At the GGA-PBE level, ordered AlP₀.₅Sb₀.₅ (R3m) (biaxial ε∥ = +0.8%, (0001) plane) shows a lowest ω_opt(Γ) (< 0 if imaginary) of 78.05 cm⁻¹.
According to PET-OMat-S (machine-learned potential), tetragonal FeSi₂ has a lowest ω_opt(Γ) (< 0 if imaginary) of 215.8 cm⁻¹.
At the PET-OMat-S (machine-learned potential) level, MnPt₂Fe₃ (P4/mmm) shows a lowest ω_opt(Γ) (< 0 if imaginary) of 81.14 cm⁻¹.
At the PBE+rVV10L level, trigonal Te shows a lowest ω_opt(Γ) (< 0 if imaginary) of 80.65 cm⁻¹.
According to GGA-PBEsol, MoSiC₂ (P3m1) (uniaxially strained by +3% along [0001], zero transverse strain) has a lowest ω_opt(Γ) (< 0 if imaginary) of 155.0 cm⁻¹.
According to PET-OMat-S (machine-learned potential), Mn2Ni4InSb (R-3m) has a lowest ω_opt(Γ) (< 0 if imaginary) of 56.26 cm⁻¹.
At the GGA-PBE level, LiFe2ZnAs2 (P4mm) (+1% uniaxial strain along [001]) shows a lowest ω_opt(Γ) (< 0 if imaginary) of 114.4 cm⁻¹.
At the PET-MAD-S 1.6+D3(BJ) (machine-learned potential) level, Al3PAsSb (Cm) shows a lowest ω_opt(Γ) (< 0 if imaginary) of 79.90 cm⁻¹.
At the PET-OMAD-S (machine-learned potential) level, MoHfN₂ (P6̄m2) (biaxial ε∥ = -1.5%, (0001) plane) shows a lowest ω_opt(Γ) (< 0 if imaginary) of 109.3 cm⁻¹.
At the SevenNet-l3i5 (machine-learned potential) level, ScY₂BN₄ (I4/mmm) shows a lowest ω_opt(Γ) (< 0 if imaginary) of -697.9 cm⁻¹.
At the PET-OMat-S (machine-learned potential) level, In3AsSb2 (Imm2) (at 2 GPa) shows a lowest ω_opt(Γ) (< 0 if imaginary) of 35.54 cm⁻¹.
At the rigid-ion Morse (force field) level, tetragonal TiBaO₃ (P4mm) (uniaxially strained by +2.4% along [001], zero transverse strain) (remark: doubtful) shows a lowest ω_opt(Γ) (< 0 if imaginary) of 183.9 cm⁻¹.
At the DFT-LDA level, AlP₃N₄ (Pmm2) shows a lowest ω_opt(Γ) (< 0 if imaginary) of -403.3 cm⁻¹.
At the PET-OMat-S (machine-learned potential) level, V2Co3Cu3 (C2/m) shows a lowest ω_opt(Γ) (< 0 if imaginary) of 110.8 cm⁻¹.
At the DFT-LDA level, PbGeO₄ (Cmmm) shows a lowest ω_opt(Γ) (< 0 if imaginary) of 44.68 cm⁻¹.
At the PBE+D3(BJ) level, 1T-HfSe₂ (P = 1 GPa) shows a lowest ω_opt(Γ) (< 0 if imaginary) of 101.7 cm⁻¹.
At the GFN1-xTB (tight binding) level, ordered PbSe₀.₅Te₀.₅ (P4/mmm) (ε_[110] = +0.75%, uniaxial) shows a lowest ω_opt(Γ) (< 0 if imaginary) of -89.49 cm⁻¹.
According to SevenNet-l3i5 (machine-learned potential), VNbMoSi₆ (P2) has a lowest ω_opt(Γ) (< 0 if imaginary) of 111.5 cm⁻¹.
According to MACE-MPA-0+D3(BJ) (machine-learned potential), InScAl2O6 (Cm) has a lowest ω_opt(Γ) (< 0 if imaginary) of 90.85 cm⁻¹.
According to PBE+D3(BJ), ordered Hf₀.₅Zr₀.₅S₀.₅Se₁.₅ (P3m1) (biaxial ε∥ = +1.5%, (0001) plane) has a lowest ω_opt(Γ) (< 0 if imaginary) of 26.58 cm⁻¹.
At the PET-OMat-S+D3(BJ) (machine-learned potential) level, ordered AlAs₀.₅Sb₀.₅ (R3m) ([11̄00]–[0001] shear strain: +1.5%) shows a lowest ω_opt(Γ) (< 0 if imaginary) of 53.05 cm⁻¹.
At the Stillinger-Weber (force field) level, a sheet of MoSeTe shows a lowest ω_opt(Γ) (< 0 if imaginary) of 97.18 cm⁻¹.
According to GGA-PBEsol, an atomically thin sheet of TaSe₂ (ε = +1.5% along the shortest lattice translation, zero transverse strain) has a lowest ω_opt(Γ) (< 0 if imaginary) of 133.4 cm⁻¹.
According to GGA-PBEsol, Sc4AsN3 (Cm) has a lowest ω_opt(Γ) (< 0 if imaginary) of 102.5 cm⁻¹.
According to GGA-PBE, Heusler AlRu₂Ti has a lowest ω_opt(Γ) (< 0 if imaginary) of 184.2 cm⁻¹.
According to PET-MAD-S 1.6+D3(BJ) (machine-learned potential), AlIn₂P₃ (P3m1) (in the unit cell of In₂AlAs₃) has a lowest ω_opt(Γ) (< 0 if imaginary) of 57.16 cm⁻¹.
According to optB88-vdW, PtSnS₄ (C2/m) has a lowest ω_opt(Γ) (< 0 if imaginary) of 96.68 cm⁻¹.
According to SevenNet-0 (machine-learned potential), Ru₂Ba₃O₇ (I4/mmm) has a lowest ω_opt(Γ) (< 0 if imaginary) of 60.59 cm⁻¹.
At the Tersoff (force field) level, zinc-blende Si₀.₅Ge₀.₅ (biaxial ε∥ = -0.8%, (110) plane) shows a lowest ω_opt(Γ) (< 0 if imaginary) of 449.2 cm⁻¹.
According to GGA-PBEsol, AlGa₂As₃ (P3m1) (ε_[112̄0] = +1%, uniaxial) has a lowest ω_opt(Γ) (< 0 if imaginary) of 53.47 cm⁻¹.
According to PET-OMAD-S (machine-learned potential), ordered Si₀.₅Ge₀.₅C₂P₄ (P4̄3m) has a lowest ω_opt(Γ) (< 0 if imaginary) of -217.1 cm⁻¹.
According to PBE+D3(BJ), CdZnNCl (P3m1) has a lowest ω_opt(Γ) (< 0 if imaginary) of 57.61 cm⁻¹.